| crystal | case | method | ¹⁷O A_iso [MHz] | anisotropic ¹⁷O hyperfine coupling constant b (A∥ = a + 2b) [MHz] | Voronoi spin population of the atom [electrons] |
|---|---|---|---|---|---|
| monoclinic hafnia | C_O–Ca_Hf pair, charge -1, spin 1/2, on the O site with 3 Hf at a mean 2.08 Å, about C1 symmetry, nucleus: O with 3 Hf at 2.05 to 2.09 Å, 2.76 Å from the atom with the most spin | DD-PBE0 on HSE06 geometries | -12.3 | -4.65 | 0.030 |